Calculated properties

DFT-r2SCAN predicts that YFe$_{3}$Al$_{2}$ in #191 has a ΔE$_{f}$ of -0.2 eV atom⁻¹.
r2SCAN+rVV10 gives Mg$_{3}$Sb$_{2}$As$_{4}$ in #12 a ΔE$_{f}$ of -0.3 eV atom⁻¹.
r2SCAN+rVV10 gives Sc2Si2N4Se in P21 a ΔE$_{f}$ of -1.5 eV atom⁻¹.
r2SCAN+rVV10 predicts that AlHfF$_{7}$ in #2 has a ΔE$_{f}$ of -4.0 eV atom⁻¹.
r2SCAN+U predicts that Mn4VO10 in P42/mnm has a ΔE$_{f}$ of -2.0 eV atom⁻¹.
r2SCAN+rVV10 predicts that Bi$_{2}$SiS$_{5}$ in #19 has a ΔE$_{f}$ of -0.5 eV atom⁻¹.
DFT-r2SCAN gives Nb$_{5}$B$_{3}$ in #194 a ΔE$_{f}$ of -0.4 eV atom⁻¹.
DFT-r2SCAN predicts that Sr5GeP2 in P212121 has a ΔE$_{f}$ of -1.0 eV atom⁻¹.
DFT-r2SCAN predicts that Sr$_{2}$TeO$_{5}$ in #33 has a ΔE$_{f}$ of -2.3 eV atom⁻¹.
r2SCAN+U+rVV10 gives CaCu2O3 in Cmmm a ΔE$_{f}$ of -1.6 eV atom⁻¹.
DFT-r2SCAN predicts that Hf$_{4}$PtSi$_{5}$ in #8 has a ΔE$_{f}$ of -0.8 eV atom⁻¹.
r2SCAN+rVV10 gives YMo2N5 in C2/c a ΔE$_{f}$ of -1.0 eV atom⁻¹.
DFT-r2SCAN gives Fe9Sn in I4/m a ΔE$_{f}$ of 0.0 eV atom⁻¹.
DFT-r2SCAN predicts that V2CN in P63/mmc has a ΔE$_{f}$ of -0.9 eV atom⁻¹.
r2SCANh predicts that NaAgZr$_{2}$N$_{2}$S$_{2}$ in #6 has a ΔE$_{f}$ of -1.5 eV atom⁻¹.
r2SCAN+rVV10 predicts that Hg2PoS in R3m has a ΔE$_{f}$ of 0.0 eV atom⁻¹.